Calculated properties

Ba1 Cu2 Rh3 [P6/mmm] was studied in TM, where its heat of formation equals 0.04 eV atom⁻¹.
Within SCAN, Ge5 Ta1 Ti4 [P4/mmm] is found to have a heat of formation of -0.40 eV atom⁻¹.
Within HSE06 hybrid DFT, Co1 Ge3 La1 [I4mm] is found to have a heat of formation of -0.53 eV atom⁻¹.
Ba1 O6 Rh1 S1 [P312] was studied in optPBE-vdW, where its heat of formation equals -1.52 eV atom⁻¹.
PdNi2Al [P4/mmm] was studied in r2SCAN meta-GGA, where its heat of formation equals -0.46 eV atom⁻¹.
Mo3 S4 Se2 Te2 W1 [P3m1] (P3m1 atomic arrangement with 8% mixed pairs) was studied in rev-vdW-DF2, where its heat of formation equals -0.69 eV atom⁻¹.
Within DFT (PBEsol), Eu2CuAu3Sn4 [C222] is found to have a heat of formation of -0.50 eV atom⁻¹.
Fe1 Ni3 S4 [P-43m] was studied in MACE-MPA-0 (machine-learned potential), where its heat of formation equals -0.41 eV atom⁻¹.
Al4 As3 In1 N2 [I-4m2] was studied in HSE06 hybrid DFT, where its heat of formation equals -0.49 eV atom⁻¹.
Within DFT (PBEsol), As1 Cr1 Ni6 [P4/mmm] is found to have a heat of formation of -0.11 eV atom⁻¹.
Mo2 S8 Zr1 [C2/m] was studied in DFT-LDA (remark: doubtful: it includes the strain energy of another functional's geometry), where its heat of formation equals -0.60 eV atom⁻¹.
Within DFT-LDA, S1 Se7 Sn3 Ti1 [Pm] (remark: doubtful: it includes the strain energy of another functional's geometry) is found to have a heat of formation of -0.51 eV atom⁻¹.
Au2 V1 [P6/mmm] was studied in optB86b-vdW (remark: not the ground state; doubtful), where its heat of formation equals 0.10 eV atom⁻¹.
Within r2SCAN meta-GGA, Mg2 Pt3 Zr2 [R-3m] is found to have a heat of formation of -0.95 eV atom⁻¹.
Hf5Au3 [P4/mmm] was studied in r2SCAN meta-GGA, where its heat of formation equals -0.44 eV atom⁻¹.
Ca1 Ru4 Sb12 [Im-3] was studied in DFT (PBEsol), where its heat of formation equals -0.30 eV atom⁻¹.
Within BLYP, In1 O3 Sc1 [P2/m] (remark: doubtful: it includes the strain energy of another functional's geometry) is found to have a heat of formation of -2.47 eV atom⁻¹.
Co1 Ir7 Pd4 [C2] was studied in HSE06 hybrid DFT (remark: doubtful: it includes the strain energy of another functional's geometry), where its heat of formation equals 0.07 eV atom⁻¹.
Ag1 Cu1 P2 Rb4 [C2/m] (C2/m atomic arrangement with 33% mixed pairs) was studied in DFT (PBEsol), where its heat of formation equals -0.29 eV atom⁻¹.
Ge1 K2 Pb1 Se4 Sn1 [Cm] was studied in mBEEF (remark: doubtful: it includes the strain energy of another functional's geometry), where its heat of formation equals -0.71 eV atom⁻¹.
Within MS-B86bl, Ru2 W3 [R-3m] (remark: doubtful: it includes the strain energy of another functional's geometry) is found to have a heat of formation of 0.26 eV atom⁻¹.
Within vdW-DF-cx, ZrRh4Ga3 [R-3m] (remark: doubtful: it includes the strain energy of another functional's geometry) is found to have a heat of formation of -0.76 eV atom⁻¹.
Mg1 Pt4 Sc1 Si2 [Amm2] was studied in optB88-vdW (remark: doubtful: it includes the strain energy of another functional's geometry), where its heat of formation equals -0.93 eV atom⁻¹.
Within MS0, Ir1 Ru7 [Fm-3m] is found to have a heat of formation of 0.07 eV atom⁻¹.
C7H4I2O [P21] was studied in r2SCAN+D3(BJ), where its heat of formation equals -0.09 eV atom⁻¹.
Within BEEF-vdW, R-13 [Cmc21] is found to have a heat of formation of -1.47 eV atom⁻¹.
Ge1 Nb2 Si2 Ta1 Ti3 [Cm] was studied in PET-OMAD-S (machine-learned potential), where its heat of formation equals -0.68 eV atom⁻¹.
Within PET-OMat-S (machine-learned potential), Ge1 Mn4 Si1 W2 [P4/mmm] is found to have a heat of formation of -0.16 eV atom⁻¹.
Al4 As3 Ga1 P2 [R3m] was studied in HSE06 hybrid DFT, where its heat of formation equals -0.63 eV atom⁻¹.
Al4 As1 In1 P4 [Imm2] was studied in SevenNet-l3i5 (machine-learned potential), where its heat of formation equals -0.53 eV atom⁻¹.
Ag1 K7 O4 [Imm2] was studied in MACE-MPA-0 (machine-learned potential), where its heat of formation equals -0.98 eV atom⁻¹.
Within DFT (PBEsol), Ag2 Mg2 P4 Sr3 [P-3m1] is found to have a heat of formation of -0.87 eV atom⁻¹.